| Crystal | Symmetry | System | Method | μ(Ag) at the transition state [μ_B] | Defect relaxation volume in the saddle-point configuration [Å³] | Shortest Ag–B separation in the transition-state geometry [Å] | Shortest Ag–Ta separation in the transition-state geometry [Å] |
|---|---|---|---|---|---|---|---|
| TaB2 | P6/mmm | Ag migration by the interstitial mechanism | r²SCAN | 0 | 32.2 | 2.16 | 2.57 |